{"compound": "the gas-phase reaction SiH2(NHtBu)2 + H2O → SiH(NHtBu)2(OH) + H2", "method": "ωB97M-V//PBE0-D3(BJ)", "remark": "not checked against measurements; the barrier from the reactants' complex may be much higher", "ΔH^‡ at 298 K for one step, referenced to isolated reactants [kJ/mol]": 119.2, "Δ‡G (one step, 298 K, 1 bar, from separated reactants) [kJ/mol]": 167, "Δ‡G (one step, 500 K, 1 bar, from separated reactants) [kJ/mol]": 200, "Δ‡G (one step, 700 K, 1 bar, from separated reactants) [kJ/mol]": 233}
{"compound": "gaseous HfCl3(OEt)", "system": "name: trichloro(ethoxo)hafnium", "method": "binary-encounter-Bethe (BEB) theory on Hartree-Fock orbitals with an ωB97M-V threshold", "remark": "not checked against measurements; Hartree-Fock's electronic state may differ from DFT's", "σ_ion (total, electron impact, 12 eV) [Å²]": 0.275, "σ_ion (total, electron impact, 15 eV) [Å²]": 1.99, "σ_ion (total, electron impact, 20 eV) [Å²]": 6.53, "σ_ion (total, electron impact, 30 eV) [Å²]": 12.8, "σ_ion (total, electron impact, 50 eV) [Å²]": 18.0, "σ_ion (total, electron impact, 70 eV) [Å²]": 19.2}
{"compound": "wurtzite Al₀.₆₇Sc₀.₃₃N:Si with 6.25% cation-site substitution and 2.08% of cation sites vacant for charge compensation", "system": "cell relaxed to zero stress, single Al₂₈Sc₁₆Si₃N₄₈ SQS, all units switched together via the layered hexagonal phase", "method": "DFT (r2SCAN)", "remark": "not checked against measurements", "polarization switching barrier [meV per formula unit]": 123.4, "end-point energy difference of the switching path (final minus initial) at fixed dopant arrangement [meV per formula unit]": -3.0, "½ΔP on switching, c-axis component [μC/cm2]": 112.7}
{"compound": "(Y, Al) co-substituted perovskite CaTiO₃ (3 Y on Ca sites and 3 Al on Ti sites per 8 formula units)", "system": "one quasirandom arrangement, vanishing stress tensor, sp. gr. P1, pseudocubic directions labeled so that a ≤ b ≤ c", "method": "DFT-LDA", "remark": "not checked against measurements; the perovskite cell's tilts and polarity may come from its cation order; the cell is polar, so this may be a frozen ferroelectric's response; includes local shifts around the defects", "formal-charge ionic polarization [μC/cm2]": 2.9}
{"compound": "MoSi₂", "space_group": "I4/mmm, No. 139", "system": "(101) surface, outer planes as cut: Si/Si/Mo/Si at depths of 0.0/1.0/2.0/3.0 Å, axes: 3.2 × 3.2 × 7.9 Å", "method": "rev-vdW-DF2", "remark": "not checked against measurements", "work function Φ [eV]": 5.8, "experiment": "MoSi2 (I4/mmm): work function = 4.73 eV"}
{"compound": "breakdown of Mo(CO)(NO) already adsorbed on molybdenum (321) into Mo(NO)* and CO*", "method": "harmonic transition-state theory on optB88-vdW//rev-vdW-DF2", "remark": "the same calculation in rev-vdW-DF2 missed its lab check on barriers; a lower path, on which other bonds change too, may exist", "log₁₀ of the forward rate constant k_f (s⁻¹) at 200 °C": 4.7, "log₁₀ of the forward rate constant k_f (s⁻¹) at 300 °C": 6.2, "log₁₀ of the forward rate constant k_f (s⁻¹) at 400 °C": 7.2}
{"compound": "C", "space_group": "Fd3̄m, No. 227", "system": "substitutional Sb atom, neutral charge state, 1 unpaired electron, defect concentration 1 × 10²⁰ cm⁻³", "method": "PBEsol (partly with r2SCAN force constants) + T-matrix and Boltzmann transport", "remark": "the same calculation in r2SCAN missed its lab check; leaves out scattering by the defect's spin or reorientation; rough, as its electronic state depends on the k-points; the force constants are rough; sensitive to a small gap between the defect's levels", "lattice thermal conductivity (T = 300 K, boundary mean free path Λ_b = 20 nm) [W/mK]": 62.2, "lattice thermal conductivity (T = 300 K, boundary mean free path Λ_b = 100 nm) [W/mK]": 161, "lattice thermal conductivity (T = 300 K, boundary mean free path Λ_b = 1000 nm) [W/mK]": 279}
{"compound": "amorphous Si3N4 with 4.3 NH2 and 4.3 NH per nm²", "system": "(dimethylamino)dimethyl(octyl)silane adsorbed, 2.33 nm² cell, gas at 10 Pa", "method": "transition-state theory on optB88-vdW//r2SCAN+rVV10", "remark": "not checked against measurements; one patch of a glass that a learned potential made; the slab has a lower form", "common logarithm of the fraction of sites occupied by the intact molecule at equilibrium at 250 °C, disregarding reactions": -4.1}
{"compound": "cubic BAs", "system": "B-site Ti, q = 0, S = 1/2, Ti displaced from the lattice site, akin to an interstitial–vacancy complex", "method": "HSE06 (partly with r2SCAN force constants) + T-matrix and Boltzmann transport", "remark": "the same calculation in r2SCAN missed its lab check; leaves out scattering by the defect's spin or reorientation; rough, as its electronic state depends on the k-points", "defect density required to reduce the lattice thermal conductivity by 10% at 300 K [cm⁻³]": 1.8e+17, "defect density required to reduce the lattice thermal conductivity by 50% at 300 K [cm⁻³]": 1.8e+18}
{"compound": "the reaction Ir(cyclo[C(CHCH3)CHCHCHCH])* → Ir* + cyclo[C(CHCH3)CHCHCHCH]* on Ir(211)", "method": "r2SCAN+rVV10//rev-vdW-DF2", "remark": "this method puts whole depositions too far uphill", "reaction energy with each species adsorbed separately [eV]": 0.42}
{"compound": "bare (0001) face of ruthenium", "system": "reaction HfCp(NMe2)3 → C11H22HfN3* + H* (by C-H scission; HfCp(NMe2)3 = (cyclopentadienyl)tris(dimethylamido)hafnium) at a full inhibitor layer of trichloro(propyl)silane (bound by Si(nPr)Cl3 → SiC3H7Cl* + 2 Cl*; 1.3 per nm²), less one molecule per cell,, 1.57 nm² of surface per supercell", "method": "optB88-vdW//r2SCAN+rVV10", "remark": "not checked against measurements; the inhibitors move aside, over an unknown barrier", "apparent barrier (transition state vs. separated reactants) [eV]": -2.49, "E_TS − E_IS, with the adsorbed state as initial state (IS) [eV]": 0.47, "shift of the transition-state energy by the inhibitor, inhibited less uninhibited surface, each at its best site [eV]": -0.32, "ΔE, separated reactants → adsorbed products [eV]": -3.33}
{"compound": "an S vacancy near the interface of amorphous HfO2 on monolayer MoS2", "system": "1.5 Å into the monolayer MoS2 from interface 1, total charge 0, reaction: the S vacancy + H2 → 2 H on its cations", "method": "HSE06+D3(BJ) + transition-state theory with a kT/h prefactor", "remark": "one path at one site in one model; a lower spin state wasn't relaxed; not checked against measurements", "common logarithm of the forward rate coefficient in s⁻¹, with zero-point correction, at 125 °C": 8.8, "common logarithm of the forward rate coefficient in s⁻¹, with zero-point correction, at 400 °C": 10.7, "log10 of the ZPE-corrected reverse rate constant in s⁻¹ at 125 °C": 0.5, "log10 of the ZPE-corrected reverse rate constant in s⁻¹ at 400 °C": 5.8}
{"compound": "gas-phase reaction Co(iPr-fmd)2 → Co(iPr-fmd) + iPr-fmd", "system": "iPr-fmd: N,N'-diisopropylformamidinato", "method": "a collision-limit estimate on PBE0-D3(BJ)", "remark": "not checked against measurements", "log10 of an upper bound on the high-pressure rate constant in s⁻¹ at 200 °C": -23.5, "log10 of an upper bound on the high-pressure rate constant in s⁻¹ at 300 °C": -15.7, "log10 of an upper bound on the high-pressure rate constant in s⁻¹ at 400 °C": -10.3}
{"compound": "scission of AlFI₂* into AlFI* and I* on γ-TiAl(110) terminated by Al", "method": "harmonic transition-state theory on optB88-vdW//rev-vdW-DF2", "remark": "the same calculation in rev-vdW-DF2 missed its lab check on barriers", "log₁₀ of the forward rate constant k_f (s⁻¹) at 200 °C": 10.7, "log₁₀ of the forward rate constant k_f (s⁻¹) at 300 °C": 11.0, "log₁₀ of the forward rate constant k_f (s⁻¹) at 400 °C": 11.2, "log10 of the reverse reaction rate per site in s⁻¹ at unit coverages and 300 °C": 12.0, "log10 γ at 300 °C, γ = reaction probability per gas-surface collision": 0.0}
{"compound": "amorphous SiO₂ surface bearing 4.1 OH groups per nm²", "system": "reaction O-H* + RuO4 → O-RuO3(OH)* at a full inhibitor layer of trimethoxy(phenyl)silane (bound by SiPh(OMe)3 + H* → SiC8H11O2* + CH4O; 2.1 per nm²), less one molecule per cell,, 1.45 nm² of surface per supercell", "method": "rev-vdW-DF2//r2SCAN+rVV10", "remark": "not checked against measurements; one patch of a glass that a learned potential made; the reference layer relaxed to a lower form; the slab has a lower form", "ΔE, separated reactants → adsorbed products [eV]": 0.93}
{"compound": "SiC", "space_group": "F-43m", "system": "O on Si's site at the extrinsic stacking fault on (111), charge 0", "method": "DFT (r2SCAN)", "Bader charge of O at the site nearest the fault plane [e]": -0.85, "nearest-neighbour distance of O at the site closest to the fault plane [angstrom]": 1.55, "net atomic charge of O from Bader analysis, far from the fault [e]": -0.85, "O nearest-neighbour distance far from the fault plane [angstrom]": 1.551, "relaxation volume at a bulk-like site far from the fault plane [Å3]": 1.1}
{"compound": "a-In–Ga–Zn–O with cation ratio In:Ga:Zn = 2:2:1", "system": "O atom (bonded to 2 In and 2 Zn; 3.15 Å from the defect) at interstitial H (charge -1; as a hydroxyl; nearest metals Zn at 2.5 Å, In at 2.6 Å, In at 2.6 Å, Zn at 2.9 Å and Ga at 3.0 Å)", "method": "HSE06 on r2SCAN geometries", "remark": "such values missed their lab check; a learned potential made the glass; metals trap two of the electrons, and in HSE06 such forms are almost never as stable as charge +1; includes a lasting rearrangement of the glass", "¹⁷O C_Q [MHz]": 3.23}
{"compound": "gaseous Mo(PhEt)(CO)", "system": "name: carbonyl(ethylbenzene)molybdenum", "method": "r2SCAN-D4//ωB97X-D3(BJ)", "remark": "not checked against measurements", "first vertical ionization energy [eV]": 6.42, "first adiabatic ionization energy [eV]": 6.26, "vertical electron affinity EA_v [eV]": 0.64, "adiabatic electron affinity EA_ad [eV]": 0.87, "anion VDE [eV]": 1.06}
{"compound": "reaction Al(hfac)Cl* → AlCl* + hfac* on Al-terminated θ-CuAl2(001)", "system": "hfac: hexafluoroacetylacetonate", "method": "harmonic transition-state theory on optB88-vdW//rev-vdW-DF2", "remark": "the same calculation in rev-vdW-DF2 missed its lab check on barriers; the surface itself rearranges; DFT didn't follow the whole path", "log10 of the reverse reaction rate per site in s⁻¹ at unit coverages and 300 °C": 7.9}
{"compound": "Co", "space_group": "Fm3̄m, No. 225", "system": "interstitial O, ferromagnetic, lowest-energy site, O coordinated by 6 Co, referenced to H₂O with H₂ released", "method": "PBEsol on rescaled RPBE geometries", "remark": "the same calculation in RPBE missed its lab check on heats of solution", "solution energy E_sol excluding zero-point energy [eV]": 2.22, "solution energy including RPBE zero-point energy [eV]": 1.99}
{"compound": "titanium ad-atom on a free-standing single sheet of hexagonal BN", "method": "r2SCAN+rVV10", "remark": "the electrons may not be bound; such values missed their lab check", "transition level ε(0/−1) measured from the VBM [eV]": 5.35, "(0/-1) charge transition level relative to the vacuum level [eV]": -0.69}
{"compound": "bare cubic TaN(100), distorted", "system": "reaction Ru(dmpd)2 → C14H21Ru* + H* (by C-H scission, on the surface's metal atoms; Ru(dmpd)2 = bis(2,4-dimethylpentadienyl)ruthenium), 1.54 nm² cell, gas at 10 Pa", "method": "transition-state theory on r2SCAN+rVV10", "remark": "this method missed its lab check on sticking probabilities; includes a rearrangement of the surface; its electronic state is in doubt; other bonds change too; the adsorbed molecule has a nearly broken bond; the ideal slab's distortion is peculiar to this cell", "Arrhenius activation energy for reaction from the adsorbed state (250 °C) [eV]": 0.20, "log10 of the forward prefactor in s⁻¹ at 250 °C, with the adsorbed state as the initial state": 13.2, "lg(k/s⁻¹) for the reaction starting from the adsorbed state, 250 °C": 11.2}
{"compound": "gas-phase dissociation RhCp(CO)(PH3) → RhCp(CO) + PH3", "method": "PBE0-D3(BJ)//ωB97X-D3(BJ)", "remark": "not checked against measurements; a ground state's spin is unsure", "dissociation energy at 0 K [eV]": 2.08}
{"compound": "gaseous MoCp(CO)⁺", "system": "triplet, cation of: carbonyl(cyclopentadienyl)molybdenum", "method": "ωB97M-V//ωB97X-D3(BJ)", "remark": "the singlet is spin-contaminated, so the true gap is probably about twice this", "electronic energy of the singlet state with respect to the triplet state [eV]": 0.20}
{"compound": "wurtzite GaN with Sc on 66.7% of the cation sites", "system": "stress-free, one quasi-random Sc32Ga16N48 cell", "method": "r2SCAN+rVV10", "effective coordination of Sc atoms": 4.6, "average bond distance of Sc to its bonded neighbors [angstrom]": 2.139, "effective coordination of Ga atoms": 4.0, "average bond distance of Ga to its bonded neighbors [angstrom]": 1.990, "effective coordination of N atoms": 4.2, "average bond distance of N to its bonded neighbors [angstrom]": 2.082}
{"compound": "a-ZrO₂/a-Al₂O₃ stack", "system": "interface number 2", "method": "DFT (r2SCAN)", "remark": "one small model of the interface; the same calculation in HSE06 missed its lab check", "VBO, E_VBM(a-ZrO₂) − E_VBM(a-Al₂O₃) [eV]": -0.54, "ΔE_C = E_C(a-Al₂O₃) − E_C(a-ZrO₂) [eV]": 0.92}
{"compound": "ZnS", "space_group": "P6₃mc, No. 186", "system": "glide by [0001] on the (101̄0) slip plane, slip between atomic layers separated by 2.20 Å", "method": "DFT (r2SCAN)", "remark": "not checked against measurements; a relaxation didn't converge; the crystal came apart on this path, so it's no barrier to slip", "γ_us (normal relaxation only) [mJ/m²]": 1457, "position of the unstable stacking fault as a fraction of the slip vector (normal relaxation only)": 0.5, "peak restoring shear stress from the GSFE curve, normal-only relaxation [GPa]": 11.66}
{"compound": "the gas-phase dissociation Co(CO)(NO) → Co(CO) + NO", "method": "ωB97M-V//ωB97X-D3(BJ)", "remark": "not checked against measurements; spin-contaminated", "dissociation energy at 0 K [eV]": 1.89}
{"compound": "AuAl₂", "space_group": "Fm3̄m, No. 225", "system": "fluorite structure, (001)[100] shear, other stress components relaxed", "method": "DFT (r2SCAN)", "E_strain at shear strain γ = 1.4% [meV/atom]": 0.6, "E_strain at shear strain γ = 3.5% [meV/atom]": 3.6, "E_strain at shear strain γ = 7% [meV/atom]": 14.2, "E_strain at shear strain γ = 10.5% [meV/atom]": 29.8, "E_strain at shear strain γ = 14% [meV/atom]": 48.1}
{"compound": "amorphous InGaZnO₄ network", "system": "reaction Zn-O + H2O → Zn-OH + H-O of one molecule with one Zn-O bond, at one 1.97 Å bond picked for a low transition state, with the attacked Zn bonded to 4 O, and the leaving O to 2 Zn and 2 In at angles of 84°, 113° and 166° to the bond, before the molecule comes", "method": "r2SCAN+rVV10", "remark": "a learned potential made the glass", "Bader atomic charge Q of the attacked zinc centre [e]": 1.29, "leaving O Bader charge [e]": -1.28}
{"compound": "t-HfO₂ (P42/nmc)", "system": "polar-phase (101) in-plane lattice, ε_∥ = -1%, this phase in its lowest-energy epitaxial orientation", "method": "DFT (PBEsol)", "remark": "the same calculation in r2SCAN+rVV10 missed its lab check", "energy difference from the polar Pca2_1 film, E − E_film(Pca2_1) [meV per formula unit]": 78.7}
{"compound": "YCu₄Al₈", "space_group": "I4/mmm, No. 139", "system": "r2SCAN-relaxed structure", "method": "DFT (PBEsol)", "average Fermi velocity [×10⁵ m/s]": 6.91}